Simulation summary

crystal	symmetry	case	theory	result
BaSi2-type barium digermanide	-	(1 0 1) surface, terminated by Ge over BaGe₃	r²SCAN	outward displacement of the outermost Ge atoms relative to the slab centre -0.16 angstrom
Magnéli phase O₁₅Ti₈	-	(1 2̄ 0) surface, terminated by half a layer of O over O, O, half a layer of O and 2 O	r2SCAN+U	outward displacement of the outermost O atoms relative to the slab centre -0.16 angstrom
KBaPO₄ (potassium barium orthophosphate)	Pnma, no. 62	(1 0 1) surface, terminated by 2 O over K	r²SCAN	outward displacement of the outermost O atoms relative to the slab centre -0.17 angstrom
BaGe₂Ni₄Sr	P6̄m2, no. 187	(0001) surface, terminated by half a layer of Ba over Ni	r²SCAN	outward displacement of the outermost Ba atoms relative to the slab centre -0.34 angstrom
D03 LaMg₃	-	(1 0 0) surface, terminated by half a layer of Mg over LaMg	r²SCAN	outward displacement of the outermost Mg atoms relative to the slab centre -0.03 angstrom
Bi₁₀Te₃	R3̄m, no. 166	(101̄1) surface, terminated by Te over Bi and Bi	r2SCAN+rVV10	outward displacement of the outermost Te atoms relative to the slab centre -0.24 angstrom
Mg₄ScY₅	P4/mmm, no. 123	(1 0 1) surface, terminated by YMg over YMg and YSc	r²SCAN	outward displacement of the outermost Y atoms relative to the slab centre -0.15 angstrom; outward displacement of the outermost Mg atoms relative to the slab centre -0.11 angstrom
CaSb₄V₃	Fmmm, no. 69	(0 0 1) surface, terminated by Ca over 2 Sb	r²SCAN	outward displacement of the outermost Ca atoms relative to the slab centre -0.12 angstrom
high-pressure monoclinic niobium trisulphide	-	(1 0 1) surface, terminated by S over half a layer of S and NbS	r2SCAN+rVV10	outward displacement of the outermost S atoms relative to the slab centre -0.07 angstrom
Ba₂N (dibarium nitride)	R3̄m, no. 166	(101̄1) surface, terminated by Ba over N	r2SCAN+rVV10	outward displacement of the outermost Ba atoms relative to the slab centre -0.12 angstrom
Cu₂Te₃Ti	C2/m, no. 12	(0 1 0) surface, terminated by Cu2Te3Ti over Cu2Te3Ti	r²SCAN	outward displacement of the outermost Cu atoms relative to the slab centre -0.39 angstrom; outward displacement of the outermost Ti atoms relative to the slab centre -0.61 angstrom
ThMoB4	Cmmm	(010) surface, ending in Th over 2 B	r²SCAN	outward displacement of the outermost Th atoms relative to the slab centre 0.01 angstrom